## unsupported 8-cation-layer HfO2 (011) slab cleaved from the centrosymmetric orthorhombic Pbcn phase, indices based on a 4.9 × 5.7 × 5.2 Å unit cell, bare surfaces
HSE06 on r2SCAN+rVV10 geometries results
remark: not checked against measurements; the k-mesh can miss a band edge
electron affinity (EA) based on the bulk conduction band edge, averaged over the top and bottom surfaces: 2.29 eV

## unsupported 5-cation-layer (111) slab cleaved from ferroelectric o-ZrO2 (Pca21), c as the polar axis, uptake of 3 HCl per surface in a 46 Å² cell
one-shot HSE06 on r2SCAN+rVV10 orbitals and geometries results
remark: not checked against measurements; it may have no barrier to the lower form; sensitive to the arrangement of H; only metastable; the k-mesh can miss a band edge
bulk-based EA of the positively polarized surface: 2.23 eV
bulk-referenced electron affinity (negative polarization face): 4.24 eV

## free-standing (110) slab of tetragonal (P42/nmc) Hf0.5Zr0.5O2 with 6 cation layers, indices based on a 3.6 × 3.6 × 5.2 Å unit cell, layered Hf/Zr ordering, 1 adsorbed H2O per face, 26 Å² surface cell
r2SCAN+rVV10 results
remark: not checked against measurements; it may have no barrier to the lower form; sensitive to the arrangement of H; only metastable; the k-mesh can miss a band edge
electron affinity (EA) based on the bulk conduction band edge, averaged over the top and bottom surfaces: 2.38 eV

## free-standing rutile (P42/mnm) TiO2(101) slab with 2 cation layers, no adsorbates
r2SCAN+rVV10 results
remark: not checked against measurements; the k-mesh can miss a band edge
electron affinity (EA) based on the bulk conduction band edge, averaged over the top and bottom surfaces: 4.34 eV

## a free-standing (11-20) film of 10 cation layers cut from wurtzite (P63mc) AlN, with 1 NH3 taken up on each face per 27 Å² cell
r2SCAN+rVV10 results
remark: not checked against measurements; sensitive to the arrangement of H; the k-mesh can miss a band edge
electron affinity (EA) based on the bulk conduction band edge, averaged over the top and bottom surfaces: 1.02 eV

## a free-standing (110) film of 16 cation layers cut from rock salt (Fm-3m) GaN, bare
one-shot HSE06 on r2SCAN+rVV10 orbitals and geometries results
remark: not checked against measurements; the k-mesh can miss a band edge
electron affinity (EA) based on the bulk conduction band edge, averaged over the top and bottom surfaces: 4.33 eV

## free-standing rutile (P42/mnm) SnO2(110) slab with 4 cation layers, 2×1 slab, coverage of 1 NH3 per 43 Å² on each face
one-shot HSE06 on r2SCAN+rVV10 orbitals and geometries results
remark: not checked against measurements; sensitive to the arrangement of H; a one-shot gap may be too wide; the k-mesh can miss a band edge
E_vac − E_CBM averaged over both faces: 4.12 eV
calculated band gap (counting any surface states): 2.74 eV